First-principles data

## Li2NbOsO6 (space group R3)
DFT (LDA) results
density of electronic states g(E) within roughly 0.2 eV on either side of the Fermi level: 0.596 states/eV per atom

## TaW (space group P4/nmm)
DFT (PBEsol) results
density of electronic states g(E) within roughly 0.2 eV on either side of the Fermi level: 0.637 states/eV per atom
average vF: 6.791 10⁵ m/s

## rutile-type RuO2, +2% biaxial strain in the (001) plane
DFT (PBE) results
density of electronic states g(E) within roughly 0.2 eV on either side of the Fermi level: 0.661 states/eV per atom

## NbRe2 (space group P-3m1)
DFT (PBEsol) results
density of electronic states g(E) within roughly 0.2 eV on either side of the Fermi level: 0.816 states/eV per atom
average vF: 5.266 10⁵ m/s

## TaTiRu2 (space group P4/mmm)
DFT (PBEsol) results
remark: doubtful
density of electronic states g(E) within roughly 0.2 eV on either side of the Fermi level: 0.854 states/eV per atom

## L12 ScGa3 (space group Pm-3m)
SCAN results
density of electronic states g(E) within roughly 0.2 eV on either side of the Fermi level: 0.395 states/eV per atom

## Co3Cu (space group P4/mmm)
vdW-DF-cx results
density of electronic states g(E) within roughly 0.2 eV on either side of the Fermi level: 1.122 states/eV per atom
average vF: 2.801 10⁵ m/s
degree of spin polarisation around EF: -69.89 %
highest spin moment of any atom: 1.536 Bohr magnetons

## Ce3Sn (space group Pm-3m)
DFT (PBE) results
density of electronic states g(E) within roughly 0.2 eV on either side of the Fermi level: 2.970 states/eV per atom
average vF: 1.474 10⁵ m/s
degree of spin polarisation around EF: 38.40 %
highest spin moment of any atom: 0.814 Bohr magnetons

## Au3Ag2In2Sn2 (space group Imm2), -2.25% biaxial strain in the (100) plane, other dimensions held
DFT (PBE) results
density of electronic states g(E) within roughly 0.2 eV on either side of the Fermi level: 0.341 states/eV per atom
energy relative to the unstrained structure: 12.34 meV per atom
average in-plane stress (σxx + σyy)/2 (tensile > 0): -3.938 GPa

## D022 TiAl3, at 3 GPa
DFT (PBEsol) results
density of electronic states g(E) within roughly 0.2 eV on either side of the Fermi level: 0.422 states/eV per atom
average vF: 4.687 10⁵ m/s
ħω_p (directional average): 4.294 eV
intraband plasma frequency ωp (E ∥ ab): 4.417 eV
Drude plasma frequency for light polarized along c: 4.036 eV
(ρλ)_avg over directions: 14.19 10⁻¹⁶ Ω m²

## TaNbN (space group Cm), -0.8% biaxial strain in the (001) plane
DFT (LDA) results
density of electronic states g(E) within roughly 0.2 eV on either side of the Fermi level: 0.366 states/eV per atom

## CuPt-type GaAs0.5Sb0.5, +1.5% uniaxial strain along [0001]
LAK results
density of electronic states g(E) within roughly 0.2 eV on either side of the Fermi level: 0.006 states/eV per atom

## Sr2TiOsS6 (space group I4/m)
DFT (LDA) results
density of electronic states g(E) within roughly 0.2 eV on either side of the Fermi level: 0.654 states/eV per atom

## hcp Ta
DFT (PBE) results
density of electronic states g(E) within roughly 0.2 eV on either side of the Fermi level: 1.301 states/eV per atom
average vF: 4.621 10⁵ m/s
ΔE vs. BCC: 275.5 meV per atom

## TaMoS4 (space group P-6m2), +2% biaxial strain in the (0001) plane, other dimensions held
DFT (LDA) results
density of electronic states g(E) within roughly 0.2 eV on either side of the Fermi level: 0.406 states/eV per atom

## HfSn (space group P213)
DFT (r2SCAN) results
density of electronic states g(E) within roughly 0.2 eV on either side of the Fermi level: 0.777 states/eV per atom

## Ag6InSn (space group P4/mmm)
WC results
density of electronic states g(E) within roughly 0.2 eV on either side of the Fermi level: 0.308 states/eV per atom

## SnNbTe4 (space group P-6m2)
rev-vdW-DF2 results
density of electronic states g(E) within roughly 0.2 eV on either side of the Fermi level: 0.891 states/eV per atom

## dhcp Pd (space group P63/mmc)
PW91 results
density of electronic states g(E) within roughly 0.2 eV on either side of the Fermi level: 2.267 states/eV per atom
average vF: 2.247 10⁵ m/s

## LaB6 (space group Pm-3m), -1.5% biaxial strain in the (001) plane
DFT (PBE) results
density of electronic states g(E) within roughly 0.2 eV on either side of the Fermi level: 0.122 states/eV per atom

## ferrite (Fe)
DFT (r2SCAN) results
density of electronic states g(E) within roughly 0.2 eV on either side of the Fermi level: 0.734 states/eV per atom
average vF: 4.418 10⁵ m/s
degree of spin polarisation around EF: -67.15 %
highest spin moment of any atom: 2.661 Bohr magnetons
expt.: ordered moment = 2.2 μB (for Fe, polarized neutron diffraction)

## MoReS3Se (space group P3m1)
DFT (r2SCAN) results
density of electronic states g(E) within roughly 0.2 eV on either side of the Fermi level: 0.405 states/eV per atom

## NiAl4 (space group C2/m), at 15 GPa
DFT (LDA) results
density of electronic states g(E) within roughly 0.2 eV on either side of the Fermi level: 0.340 states/eV per atom

## TiSnNbSe6 (space group Cm)
DFT (r2SCAN) results
density of electronic states g(E) within roughly 0.2 eV on either side of the Fermi level: 0.300 states/eV per atom